DFT results

* barium yttrium manganese oxide (Ba5Y8Mn4O21) (I4/m): r2SCAN+U phonon free energy at 50 K 51 meV/atom, phonon free energy at 100 K 49 meV/atom, phonon free energy at 200 K 37 meV/atom, phonon free energy at 298 K 16 meV/atom, phonon free energy at 600 K -87 meV/atom, phonon free energy at 1000 K -280 meV/atom
* calcium silver copper fluoride (Ca2AgCuF8) (P-1): r2SCAN meta-GGA phonon free energy at 50 K 47 meV/atom, phonon free energy at 100 K 44 meV/atom, phonon free energy at 200 K 32 meV/atom, phonon free energy at 298 K 10 meV/atom, phonon free energy at 600 K -98 meV/atom, phonon free energy at 1000 K -298 meV/atom
* cesium cobalt bromide (Cs3CoBr5) (I4/mcm): r2SCAN+U+rVV10 phonon free energy at 50 K 13 meV/atom, phonon free energy at 100 K 2 meV/atom, phonon free energy at 200 K -35 meV/atom, phonon free energy at 298 K -84 meV/atom, phonon free energy at 600 K -278 meV/atom, phonon free energy at 1000 K -596 meV/atom
* Cu2MgSiSe2S2 (C2): r2SCAN meta-GGA phonon free energy at 50 K 39 meV/atom, phonon free energy at 100 K 35 meV/atom, phonon free energy at 200 K 18 meV/atom, phonon free energy at 298 K -9 meV/atom, phonon free energy at 600 K -134 meV/atom, phonon free energy at 1000 K -357 meV/atom
* AlC4N2H4Br3 (C2/c): r2SCAN+rVV10 phonon free energy at 50 K 163 meV/atom, phonon free energy at 100 K 161 meV/atom, phonon free energy at 200 K 150 meV/atom, phonon free energy at 298 K 135 meV/atom, phonon free energy at 600 K 62 meV/atom, phonon free energy at 1000 K -76 meV/atom
* Mg2VO3 (Immm): r2SCAN+U phonon free energy at 50 K 71 meV/atom, phonon free energy at 100 K 71 meV/atom, phonon free energy at 200 K 66 meV/atom, phonon free energy at 298 K 54 meV/atom, phonon free energy at 600 K -17 meV/atom, phonon free energy at 1000 K -166 meV/atom
* Sr2SnO(PO4)2 (C2/c): r2SCAN meta-GGA phonon free energy at 50 K 82 meV/atom, phonon free energy at 100 K 80 meV/atom, phonon free energy at 200 K 71 meV/atom, phonon free energy at 298 K 55 meV/atom, phonon free energy at 600 K -28 meV/atom, phonon free energy at 1000 K -190 meV/atom
* Fe10O11 (P-1): r2SCAN+U phonon free energy at 50 K 56 meV/atom, phonon free energy at 100 K 54 meV/atom, phonon free energy at 200 K 45 meV/atom, phonon free energy at 298 K 28 meV/atom, phonon free energy at 600 K -64 meV/atom, phonon free energy at 1000 K -243 meV/atom